## SiO<sub>2</sub>(101) (α-cristobalite, 4.9 single SiOH/nm²), tricarbonyl(trimethylenemethane)ruthenium adsorbed, A = 1.63 nm² per cell
transition-state theory on rev-vdW-DF2//r²SCAN+rVV10 results
remark: not checked against measurements
Arrhenius activation energy of molecular desorption (250 °C): 0.38 eV
log10 of the rate constant of molecular desorption in s⁻¹ (150 °C): 12.1
log10 of the rate constant of molecular desorption in s⁻¹ (250 °C): 13.0

## OH-terminated amorphous HfO<sub>2</sub> (6.7 OH nm⁻²), H2O adsorbed on a full inhibitor layer of 1-octanethiol (bound by OctSH + OH* → C8H17S* + H2O; 4.2 per nm²), A = 1.19 nm² per cell
transition-state theory on optB88-vdW//r²SCAN+rVV10 results
remark: r2SCAN+rVV10 missed its lab check on layers' densities and losses; one patch of a glass that a learned potential made
Arrhenius activation energy of molecular desorption (250 °C): 0.96 eV
log10 of the rate constant of molecular desorption in s⁻¹ (150 °C): 5.2
log10 of the rate constant of molecular desorption in s⁻¹ (250 °C): 7.4
log10 of the rate constant of molecular desorption in s⁻¹ (350 °C): 8.9
log10 of the rate constant of molecular desorption in s⁻¹ (450 °C): 9.9

## bare Cu(111), RuO4 adsorbed on a full inhibitor layer of thiophene (bound by thiophene → C4H3S* + ½ H2; 4.7 per nm²), less one molecule per cell,, 1.48 nm² cell
transition-state theory on optB88-vdW//r²SCAN+rVV10 results
remark: not checked against measurements; with estimated vibrations
Arrhenius activation energy of molecular desorption (250 °C): 2.74 eV
log10 of the rate constant of molecular desorption in s⁻¹ (150 °C): -15.6
log10 of the rate constant of molecular desorption in s⁻¹ (250 °C): -9.4
log10 of the rate constant of molecular desorption in s⁻¹ (350 °C): -5.1

## O-precovered W(110) (θ = 0.5 ML, threefold hollows, 2×1 structure), MoCl5 adsorbed, A = 1.13 nm² per cell
transition-state theory on r²SCAN+rVV10 results
remark: not checked against measurements
Arrhenius activation energy of molecular desorption (250 °C): 2.33 eV
log10 of the prefactor of molecular desorption in s⁻¹ (250 °C): 17.3
log10 of the rate constant of molecular desorption in s⁻¹ (150 °C): -10.5
log10 of the rate constant of molecular desorption in s⁻¹ (250 °C): -5.1
log10 of the rate constant of molecular desorption in s⁻¹ (350 °C): -1.6
log10 of the rate constant of molecular desorption in s⁻¹ (450 °C): 1.0